GaPtCa (#62)
functional: DFT (r2SCAN)
ρ × λ (worst axis): 24.3 ×10⁻¹⁶ Ω m²

Al3RhYLa2Si2 (#38)
functional: DFT (r2SCAN)
ρ × λ (worst axis): 39.8 ×10⁻¹⁶ Ω m²

Pb2NiUS5 (Cmc21)
functional: DFT (r2SCAN)
ρ × λ (worst axis): 573 ×10⁻¹⁶ Ω m²
transport spin polarization: 100 %

Ga3RhNi2Ti3 (#189)
functional: DFT (r2SCAN)
ρ × λ (worst axis): 77.1 ×10⁻¹⁶ Ω m²
transport spin polarization: 21 %

Ni9Cr2Mo (#123)
functional: DFT (r2SCAN)
ρ × λ (worst axis): 22.3 ×10⁻¹⁶ Ω m²
transport spin polarization: 49 %

Zn2Ir2Sr (#139)
functional: DFT (r2SCAN)
ρ × λ (worst axis): 69.1 ×10⁻¹⁶ Ω m²

Pt3CrLa2As4 (#115)
functional: DFT (r2SCAN)
ρ × λ (worst axis): 114 ×10⁻¹⁶ Ω m²

CuCo2Y2 (#71)
functional: DFT (r2SCAN)
ρ × λ (worst axis): 39.2 ×10⁻¹⁶ Ω m²

Sr2Sc4As3O2 (I4/mmm)
functional: DFT (r2SCAN)
ρ × λ (worst axis): 261 ×10⁻¹⁶ Ω m²

Al4PdCo3 (#123)
functional: DFT (r2SCAN)
ρ × λ (worst axis): 20.1 ×10⁻¹⁶ Ω m²

Ga2Ru3Zr (#164)
functional: DFT (r2SCAN)
ρ × λ (worst axis): 15.0 ×10⁻¹⁶ Ω m²

LaIr2P2 (P4/nmm)
functional: DFT (r2SCAN)
ρ × λ (worst axis): 49.7 ×10⁻¹⁶ Ω m²

Cu2Sr3P4 (#12)
functional: DFT (r2SCAN)
ρ × λ (worst axis): 310 ×10⁻¹⁶ Ω m²

Bi4Au3PdSr2 (#115)
functional: r²SCAN+rVV10
ρ × λ (worst axis): 47.2 ×10⁻¹⁶ Ω m²

Al2VTi3 (#65)
functional: DFT (r2SCAN)
ρ × λ (worst axis): 38.6 ×10⁻¹⁶ Ω m²
transport spin polarization: -29 %

PdNiY2C (#123)
functional: DFT (r2SCAN)
ρ × λ (worst axis): 23.1 ×10⁻¹⁶ Ω m²

ZnIrRh6 (#12)
functional: DFT (r2SCAN)
ρ × λ (worst axis): 11.2 ×10⁻¹⁶ Ω m²

La2Au6Ga (P-3m1)
functional: DFT (r2SCAN)
ρ × λ (worst axis): 17.7 ×10⁻¹⁶ Ω m²

Sn2In4Ba3 (#12)
functional: DFT (r2SCAN)
ρ × λ (worst axis): 89.4 ×10⁻¹⁶ Ω m²

Ni5Ti7Zr (#44)
functional: DFT (r2SCAN)
ρ × λ (worst axis): 22.8 ×10⁻¹⁶ Ω m²
transport spin polarization: 2 %

ZrScSe3 (#12)
functional: DFT (r2SCAN)
ρ × λ (worst axis): 39.8 ×10⁻¹⁶ Ω m²

NiCo2 (#71)
functional: DFT (r2SCAN)
ρ × λ (worst axis): 7.18 ×10⁻¹⁶ Ω m²
transport spin polarization: 51 %

Mg3HfNi4 (P4/mmm)
functional: DFT (r2SCAN)
ρ × λ (worst axis): 28.5 ×10⁻¹⁶ Ω m²

La3Ni8Ga (R3m)
functional: DFT (r2SCAN)
ρ × λ (worst axis): 36.9 ×10⁻¹⁶ Ω m²

InAuZr2 (#47)
functional: DFT (r2SCAN)
ρ × λ (worst axis): 23.3 ×10⁻¹⁶ Ω m²

HoNiAl2 (Cmcm)
functional: DFT (r2SCAN)
ρ × λ (worst axis): 25.9 ×10⁻¹⁶ Ω m²

Al2Ni9Nb (#123)
functional: DFT (r2SCAN)
ρ × λ (worst axis): 36.6 ×10⁻¹⁶ Ω m²
transport spin polarization: 3 %

PdBiSb (P21/m)
functional: r²SCAN+rVV10
ρ × λ (worst axis): 19.4 ×10⁻¹⁶ Ω m²

Fe6YSi6 (#191)
functional: DFT (r2SCAN)
ρ × λ (worst axis): 40.8 ×10⁻¹⁶ Ω m²

InRhNi2Sc4 (#166)
functional: DFT (r2SCAN)
ρ × λ (worst axis): 41.4 ×10⁻¹⁶ Ω m²

V2Sc2C3 (#12)
functional: DFT (r2SCAN)
ρ × λ (worst axis): 32.1 ×10⁻¹⁶ Ω m²

MgHf (P-3m1)
functional: DFT (r2SCAN)
ρ × λ (worst axis): 39.8 ×10⁻¹⁶ Ω m²